amorphous SiO2 surface with an OH density of 4.1 nm⁻², reaction O-H* + SiMe3(OEt) → O-SiMe3* + EtOH (first ligand exchange), 1.45 nm² cell by ωB97M-V//r2SCAN+rVV10 (remark: r2SCAN+rVV10 missed its lab check on barriers; one patch of a glass that a learned potential made) -> activation energy from the adsorbed state 1.27 eV, E_TS relative to separated reactants 0.23 eV, reverse activation energy from the adsorbed products 1.39 eV
clean Si(001)-(2×1) surface with one Ga substituted just below the reaction site, reaction AsH3(g) → AsH2* + H* (dissociative adsorption) at the two atoms of one dimer (bare Si and bare Si), 2.36 nm² cell by RPBE//r2SCAN+rVV10 (remark: r2SCAN+rVV10 missed its lab check on barriers; the adsorbed state is at another site) -> activation energy from the adsorbed state 0.53 eV
m-ZrO2(-111) hydroxylated with 4.5 bridging OH nm⁻², reaction MoCl5 → MoCl4* + Cl* at a full inhibitor layer of acetylacetone (enol) (bound by Hacac + OH* → C5H7O2* + H2O; 3.0 per nm²), 1.33 nm² cell by r2SCAN+rVV10 (remark: not checked against measurements; an unconfirmed saddle; the adsorbed precursor is ionized, so this holds only at about one per cell) -> activation barrier from the adsorbed state 0.79 eV
otherwise uncovered silicon (001) surface with 2×1 periodicity, reaction SiHCl* → SiCl* + H* (decomposition of an adsorbed fragment; the group's H moves to a surface Si atom that is bonded to its site) bridging neighbouring atoms of two dimers in one row (Si and Si), 2.36 nm² cell by rev-vdW-DF2//r2SCAN+rVV10 (remark: r2SCAN+rVV10 missed its lab check on barriers; a spin crossing wasn't calculated; a state with two lone dangling bonds may have a lower, spin-polarized form) -> forward reaction barrier, E_a,fwd 0.60 eV
Mo(110) with 3.6 F/nm² on the terrace, etch step *MoOF2 + *F → MoOF3(g) (the Mo is an adatom, and takes F from the terrace), 1.12 nm² cell by rev-vdW-DF2//r2SCAN+rVV10 (remark: not checked against measurements) -> ΔE‡ 0.42 eV
otherwise uncovered Si(001)-2×1 surface, one Ge atom buried just below the reacting site, reaction Cl* + H* → HCl(g) (recombinative desorption) at the two atoms of one dimer (Si-Cl and Si-H), 2.36 nm² cell by r2SCAN+rVV10 (remark: this method missed its lab check on barriers; a lower path may exist; no saddle was found) -> forward reaction barrier, E_a,fwd 2.94 eV, overall energy barrier including desorption (largest rise from any state to a later one) 2.94 eV
otherwise clean GaN(11-20) surface, reaction NH2* → NH* + H* (decomposition of an adsorbed fragment; the group's H moves to a surface N atom that is three or more bonds from its site, and its N atom bonds to a surface Ga atom that is two bonds from its site) at two bonded surface atoms (Ga-NH2 and N-H), 1.14 nm² cell by r2SCAN+rVV10 (remark: this method missed its lab check on barriers) -> forward reaction barrier, E_a,fwd 1.74 eV, backward reaction barrier 0.08 eV
H-passivated Ge(100)-2×1 with each dimer atom bonded to one H, reaction Ge-H* + SiH3Cl → Ge-SiH2Cl* + H2, 1.28 nm² cell by r2SCAN+rVV10 (remark: this method missed its lab check on barriers) -> activation barrier from the adsorbed state 1.89 eV, E_TS relative to the separated reactants 1.61 eV
RuAl(110), terrace coverage 1.0 F/nm², etch step *AlF2 + *F → AlF3(g) (the Al is an adatom, and takes F from the terrace), 1.00 nm² cell by RPBE//r2SCAN+rVV10 (remark: not checked against measurements; its electronic state is in doubt; r2SCAN+rVV10's magnetism here may be an artefact) -> ΔE‡ 0.17 eV, reverse activation energy from the adsorbed products 0.74 eV, overall barrier including desorption (largest rise from any state to a later one) 0.89 eV
H-terminated Si(001)-(2×1) with one subsurface C atom directly below the reaction site, reaction PH3(g) + H* → PH2* + H2(g) (exchange with a surface group; the two bonds swap partners) at a surface Si atom, 2.36 nm² cell by rev-vdW-DF2//r2SCAN+rVV10 (remark: not checked against measurements) -> activation energy from the adsorbed state 1.96 eV, E_TS relative to separated reactants 1.76 eV, reverse activation energy from the adsorbed products 2.07 eV, overall energy barrier including desorption (largest rise from any state to a later one) 1.96 eV
AlN(0001), with NH2 on three in four of the top Al atoms and NH3 on the rest, reaction N-H* + Ru(tmm)(CO)3 → N-Ru(CO)3(tmm·H)* (with one of the surface's NH2 pulled off it and onto the Ru in the product's settled form, so that the unit has no bond to the surface; Ru(tmm)(CO)3 = tricarbonyl(trimethylenemethane)ruthenium), 1.00 nm² cell by optB88-vdW//r2SCAN+rVV10 (remark: r2SCAN+rVV10 missed its lab check on barriers; a lower path may exist; other bonds change too; the polar slab has an unscreened field) -> activation barrier from the adsorbed state 2.37 eV, E_TS relative to the separated reactants 1.75 eV
Si(001)-2×1:H with one P substituent at the partner site of the first atom's dimer, reaction H* + H* → H2(g) (recombinative desorption) at neighbouring atoms of two dimers in one row (Si-H and Si-H), no H on P, 2.36 nm² cell by HSE06-D3(BJ)//r2SCAN+rVV10 (remark: r2SCAN+rVV10 missed its lab check on barriers) -> forward reaction barrier, E_a,fwd 2.32 eV, reverse activation energy from the adsorbed products 0.05 eV, overall energy barrier including desorption (largest rise from any state to a later one) 2.35 eV
amorphous Ta2O5 surface with an OH density of 4.7 nm⁻², reaction O-H* + Mo(C6H6)2 → O-Mo(C6H6)(C6H6·H)*, 1.27 nm² cell by optB88-vdW//r2SCAN+rVV10 (remark: r2SCAN+rVV10 missed its lab check on barriers; a lower path may exist; one patch of a glass that a learned potential made; the slab has a lower form) -> activation barrier from the adsorbed state 1.07 eV
amorphous HfO2 with 6.7 OH per nm², reaction O-H* + Hf(OtBu)4 → O-Hf(OtBu)3* + tBuOH (Hf(OtBu)4 = tetrakis(tert-butoxo)hafnium) at a full inhibitor layer of bis(dimethylamino)dimethylsilane (bound by SiMe2(NMe2)2 + H* → SiC4H12N* + C2H7N; 1.7 per nm²), 1.19 nm² cell by HSE06-D3(BJ)//r2SCAN+rVV10 (remark: not checked against measurements; a higher saddle may lie on the way; a surface atom is drawn up, over an unknown barrier; an unconfirmed saddle; crowded by its periodic images; one patch of a glass that a learned potential made) -> activation barrier from the adsorbed state 1.74 eV
clean Rh(111), reaction MoCl5 → MoCl4* + Cl*, 0.99 nm² cell by RPBE//r2SCAN+rVV10 (remark: r2SCAN+rVV10 missed its lab check on barriers; its electronic state is in doubt; r2SCAN+rVV10's magnetism here may be an artefact) -> activation barrier from the adsorbed state 0.12 eV, E_TS relative to the separated reactants -1.95 eV
amorphous Si3N4 network, reaction Si-N + H2S → Si-SH + H-N of one molecule with one Si-N bond, mean over 3 typical bonds by r2SCAN on r2SCAN+rVV10 geometries (remark: barely checked against measurements; a learned potential made the glass; probably about 0.2 eV too low, to judge by coupled cluster on molecules; many such bonds gave no path; at some sites the attacked bond doesn't fully break; at some sites the search may have missed a lower form; at some sites a higher saddle may lie on the way; at some sites it includes the molecule's move from another atom, where it may react more easily) -> ΔE‡ relative to the molecule's lowest minimum beside the bond 0.88 eV